{"formula": "bare Cu(111) surface", "case": "ordered monolayer of the thiol C12H23F3S (R-SH → RS* + ½ H2, R = 12,12,12-trifluorododecyl), molecules packed at 3.64 per nm², 1 to a cell", "xc": "rev-vdW-DF2", "remark": "this kind of calculation missed its lab check; without the metal adatoms that real thiolates bind", "monolayer thickness (from the uncoated surface's top atom to the molecules', not counting H) [Å]": 12.3}
{"formula": "bare Mo(110)", "case": "reaction Ru(EtCp)2 → C14H17Ru* + H* (by C-H scission; Ru(EtCp)2 = bis(ethylcyclopentadienyl)ruthenium) at a full inhibitor layer of aniline (bound by aniline → C6H6N* + ½ H2; 2.6 per nm²), 1.54 nm² cell", "xc": "r2SCAN+rVV10", "remark": "not checked against measurements; a product has no bond to the surface, and might desorb; other bonds change too", "reaction energy (from the separated reactants to the adsorbed products) [eV]": 0.25}
{"formula": "shorted SrNbO3(001)/PbZr0.5Ti0.5O3(001)/SrNbO3(001) MFM stack (tetragonal P4mm ferroelectric, SrO electrode termination)", "case": "17 cation planes thick, ending in (Zr,Ti)O2, ordered alloy, cubic perovskite SrNbO3 strained to fit the film, abrupt single-domain model, at the interface that the polarization points away from", "xc": "r2SCAN+rVV10", "remark": "not checked against measurements", "distance from the film's outermost cations to the electrode's first plane [Å]": 2.15, "buckling of the electrode's first plane [Å]": 0.45, "Bader charge of the nearer half of the electrode [e/nm²]": 3.35, "mean Bader charge of the film's outermost O [e]": -1.34, "greatest height of the film's O beyond its outermost cations [Å]": 0.37}
{"formula": "(101)-oriented alpha-cristobalite SiO2 with 4.9 Q3 Si-OH surface sites per nm²", "case": "band of the antisymmetric C-H stretch of CH2 bonded to C and Si (mixed with the antisymmetric C-H stretch of CH2 bonded to two C; one mode per cell) at the reacting site after the step O-H* + Si(nPr)(OMe)3 → O-Si(nPr)(OMe)2* + MeOH, 1.6 nm² per periodic cell", "xc": "rev-vdW-DF2", "remark": "the product may have lower forms", "mean length of the stretching bonds [Å]": 1.107}
{"formula": "Si(nPr)(OMe)3 adsorbed on 4H-SiC(0001), with one OH on each top Si atom", "case": "undissociated, 0.56 molecules/nm²", "xc": "r2SCAN+rVV10", "remark": "an idealized termination", "deformation energy of the surface [eV]": 0.10, "deformation energy of the adsorbate [eV]": 0.04, "interaction energy of the deformed adsorbate and surface [eV]": -0.96, "nonlocal dispersion term of the adsorption energy [eV]": -0.51}
{"formula": "clean Co(0001) surface", "case": "surface Co atom (bonded to 9 Co, and to S of the adsorbate; 0.1 Å above the adsorbate-free surface's top heavy atom; one of 2 alike) beside reacted BuSH (split into C4H9S (on Co) and H (on Co)), adsorbed at an areal density of 1.19/nm²", "xc": "r2SCAN on r2SCAN+rVV10 geometries", "remark": "other products may be lower", "Bader charge of Co (ground state) [e]": 0.09, "Bader charge of Co (with the core hole, counting its charge) [e]": -0.03, "local spin moment of Co (ground state) [μB]": 1.78, "local spin moment of Co (with the core hole) [μB]": 0.49}
{"formula": "amorphous InGaZnO4 of low density (5.53 g/cm³)", "case": "O atom (bonded to 2 In and 1 Ga at 1.88 to 2.22 Å), defect-free, quenched sample 2", "xc": "LAK on r2SCAN geometries", "remark": "such values missed their lab check; a learned potential made the glass", "quadrupole coupling C_Q of ¹⁷O [MHz]": -3.55}
{"formula": "elementary step CH3CH(CH3)NCCH3* → CH3CH(CH3)NCCH2* + H* at the Al/Ni-terminated (110) surface of NiAl", "xc": "rev-vdW-DF2", "remark": "this method missed its lab check", "activation barrier from the adsorbed reactant [eV]": 1.08}
{"formula": "hexagonal SrNi3Ge2", "sg": "P6_3/mmc", "case": "(10-10)-oriented single crystal, current direction [-12-10], completely diffuse boundary scattering at the surfaces", "xc": "r2SCAN + a Boltzmann size-effect model", "remark": "not checked against measurements; its bulk resistivity comes from a calculation that missed its lab check", "thin-film resistivity at 295 K (5 nm thick) [μΩ cm]": 19.9, "thin-film resistivity at 295 K (10 nm thick) [μΩ cm]": 14.1, "thin-film resistivity at 295 K (20 nm thick) [μΩ cm]": 11.1}
{"formula": "reaction Nb(CH3O)5(g) + Si2H6(g) → NbSi2(s) + 5 CO(g) + 21/2 H2(g)", "xc": "RPBE//rev-vdW-DF2", "remark": "this method missed its lab check, putting depositions too far uphill", "electronic reaction energy [eV]": 8.11, "reaction free energy with each gas at 1 bar (200 °C) [eV]": -1.89, "reaction free energy with each gas at 1 bar (300 °C) [eV]": -3.57, "reaction free energy with each gas at 1 bar (400 °C) [eV]": -5.25}
{"formula": "the gas-phase dissociation TiClI⁺ → TiI⁺ + Cl", "xc": "ωB97M-V//ωB97X-D3(BJ)", "remark": "not checked against measurements", "dissociation energy at 0 K [eV]": 3.75}
{"formula": "bare CoSi2(111), ending in a Si-Co-Si trilayer", "case": "surface Co atom (bonded to H and 7 Si; 0.5 Å below the adsorbate-free surface's top heavy atom) beside adsorbed atomic H, coverage 0.91 per nm²", "xc": "r2SCAN ΔSCF on r2SCAN+rVV10 geometries", "remark": "its lab check passed, but had no case like this; its calibration, in a metal, may not carry over", "core-level Co 2p3/2 binding energy (from the Fermi level, calibrated to one measured line) [eV]": 778.41}